Calculated properties

rev-vdW-DF2 on r²SCAN+rVV10 geometries run on Si36O75H6 model of amorphous SiO2 with a 1:6 OH-to-Si ratio, reaction Si-O + HCl → Si-Cl + H-O of one molecule with one Si-O bond, at one 1.64 Å bond picked as typical, with the attacked Si bonded to 4 O, and the leaving O to 2 Si at an angle of 132° to the bond (remark: not checked against measurements; the glass is a bond-switching model; includes a lasting rearrangement of the glass) finished: relative energy ΔE of the reactant complex (free gas + empty glass = 0) = -0.22 eV
HSE06 ΔSCF on r²SCAN+rVV10 geometries run on amorphous InGaZnO4 with 6.9 OH per nm², Si atom (in C3H9Si; bonded to 3 C, and to O of the surface) of the adsorbed product of the step O-H* + SiMe3(NMe2) → O-SiMe3* + HNMe2, coverage 0.86 per nm² (remark: its lab check passed, but had no case like this; one small patch, and a learned potential made the glass; the surface is metastable, as it has a lower form; the product may have lower forms) finished: Si 2p3/2 core-level binding energy (CLBE, from the surface's pre-adsorption vacuum level, aligned to one measured peak) = 105.23 eV
LAK on r²SCAN geometries run on amorphous In-Ga-Zn oxide (In:Ga:Zn = 4:2:3), O atom (bonded to 2 In and 1 Zn at 1.96 to 2.08 Å), defect-free, quenched sample 5 (remark: such values missed their lab check; a learned potential made the glass) finished: C_Q (e²qQ/h) of ¹⁷O = 3.39 MHz
PBEsol on HSE06 geometries run on α-quartz silicon(IV) oxide (P3221, trigonal), nitrogen–nitrogen complex (N_O–N_O), charge -1, spin 1/2, about C1 symmetry, nucleus: N with 2 Si at 1.67 Å, part of the defect and with the most spin (remark: HSE06, which gave the structure, may spread the hole too far) finished: isotropic hyperfine parameter A_iso of ¹⁴N = 12.2 MHz, nitrogen-14 anisotropic hyperfine parameter (A∥ − a)/2 = 24.3 MHz, ¹⁴N nuclear quadrupole coupling constant = 3.13 MHz, Voronoi spin population of the atom = 0.521 electrons
r²SCAN+rVV10 run on O3/(2×2)-O/Ru(0001) with a quarter monolayer of hcp-site O, coverage 0.99 per nm², intact (remark: not checked against measurements; a lower site may have been missed; at best metastable, as a reacted form is lower in r2SCAN+rVV10) finished: E_ads (negative for stable adsorption) = -3.67 eV
harmonic transition-state theory on optB88-vdW//rev-vdW-DF2 run on Hf(NH)_ads → Hf_ads + NH_ads on Hf/N-terminated HfN(100) (remark: the same calculation in rev-vdW-DF2 missed its lab check on barriers; the program warned about an electronic state) finished: log10 k_fwd (s⁻¹) at 200 °C = -12.0, log10 k_fwd (s⁻¹) at 300 °C = -7.8, log10 k_fwd (s⁻¹) at 400 °C = -4.8, log10 kb (s⁻¹ per site, unit coverages) at 300 °C = 10.1
r2SCAN run on V_O in a monoclinic-HfO2(010) stack between Mo(110) electrodes, 4.4 Å from the electrode's outer plane at interface 1, in the monoclinic HfO2, at a site bonded to 3 Hf, 9.4×10¹³ per cm² (remark: one site in one model; includes a wider rearrangement of the stack; not checked against measurements) finished: defect formation energy for electrons exchanged with the electrode Fermi level, with respect to O2 molecules = 6.49 eV, ΔE_scav for O from this site to an interstitial position in the bulk-like part of the electrode (< 0 favourable) = 5.71 eV, E(O moved to nearer interface) − E(O at this site) = 1.80 eV
transition-state theory on optB88-vdW//r²SCAN+rVV10 run on a-HfO2 slab with 6.7 surface OH per nm², reaction O-H* + Hf(MeCp)2Me(OMe) → O-Hf(MeCp)2Me* + MeOH (Hf(MeCp)2Me(OMe) = methoxo(methyl)bis(methylcyclopentadienyl)hafnium) at a full inhibitor layer of acetylacetone (enol) (bound by Hacac + OH* → C5H7O2* + H2O; 3.3 per nm²), less one molecule per cell,, 1.19 nm² cell, gas at 10 Pa (remark: not checked against measurements; a spectator ligand has slipped on or left its metal; a surface atom is drawn up, over an unknown barrier; one patch of a glass that a learned potential made; with estimated vibrations) finished: log10(net TOF / s⁻¹) at 150 °C, without competing reactions = -17.8, log10(net TOF / s⁻¹) at 250 °C, without competing reactions = -15.2, log10(net TOF / s⁻¹) at 350 °C, without competing reactions = -13.4
r2SCAN run on alpha-aluminum(III) oxide (R-3c, rhombohedral), chlorine–carbon complex (Cl_O–C_O), charge +1 (remark: such values missed their lab check) finished: initial-state O 1s core-level binding energy shift relative to the pristine crystal for an atom 3.3 Å from the defect center = 0.10 eV, mean initial-state O 1s binding energy shift of 2 atoms at 3.6 Å from the defect centre, relative to the pristine crystal = 0.66 eV, initial-state O 1s core-level binding energy shift relative to the pristine crystal for an atom 3.7 Å from the defect center = 0.36 eV, initial-state O 1s core-level binding energy shift relative to the pristine crystal for an atom 3.9 Å from the defect center = 0.71 eV, initial-state O 1s core-level binding energy shift relative to the pristine crystal for an atom 4.0 Å from the defect center = 0.63 eV, initial-state O 1s core-level binding energy shift relative to the pristine crystal for an atom 4.5 Å from the defect center = 0.62 eV
r²SCAN + Landauer transport run on W at the Σ5 (310)[001] symmetric tilt grain boundary in bcc Mo, substituting for Mo, 1.27 solute atoms per nm² (remark: this method missed its lab check on pure metals' clean boundaries; the solute hardly binds there; the solute's site lies off the boundary plane; may not be converged) finished: increase in resistance-area product over the clean boundary = 0.003 fΩ m², areal resistance = 0.671 fΩ m², mean reflection coefficient for electrons = 45.2 %, Landauer conductance divided by cross-sectional area = 0.6728 ×10¹⁵ S/m²
optB88-vdW//rev-vdW-DF2 run on surface reaction Mo(NH)Cl3(ads) + H(ads) → Mo(NH)Cl2(ads) + HCl(ads) on Mo/N-terminated β-Mo2N(001) (remark: the same calculation in rev-vdW-DF2 missed its lab check; the program warned about an electronic state; the saddle is mainly another motion than the bond's breaking) finished: transition-state energy relative to the separately adsorbed reactants = 2.67 eV
r²SCAN on r²SCAN+rVV10 geometries run on freestanding Hf0.5Zr0.5O2 membrane with (101) faces and 2 cation layers, derived from the tetragonal P42/nmc polymorph, indexed on a 3.6 × 3.6 × 5.2 Å cell, Hf and Zr in alternate planes, in-plane lattice relaxed, with areas as cut, bare (remark: not checked against measurements) finished: energy of the parent bulk crystal relative to the bulk monoclinic (P21/c) phase = 114.1 meV per cation
HSE06 run on trigonal lithium metaniobate, yttrium at the lithium position (Y_Li) (remark: a further charge may be stable) finished: q_max (stable charge states) = 2 e, lowest stable charge state = 0.00 e
r2SCAN run on amorphous Ta50Si20N30 (remark: not checked against measurements; a learned potential made the glass) finished: density = 12.28 g/cm³, rough bulk modulus = 220 GPa
r2SCAN run on Ge-substituted Pca2₁ ZrO2, 6.25% of cation sites, (001) film at -1% biaxial strain, one quasi-random Zr30Ge2O64 cell, single domain, axis 1 the long one and 3 along the polarization as counted from fluorite (remark: not checked against measurements) finished: elastic constant C11 = 331 GPa, elastic constant C22 = 381 GPa, elastic constant C33 = 397 GPa, elastic constant C23 = 138 GPa, elastic constant C13 = 101 GPa, elastic constant C12 = 137 GPa
CCSD(T)//ωB97X-D3(BJ) run on gas-phase dissociation CH2NHMe → NHMe + CH2, parent molecule: methylaminomethyl radical (remark: not checked against measurements) finished: ΔE_diss(0 K) = 4.19 eV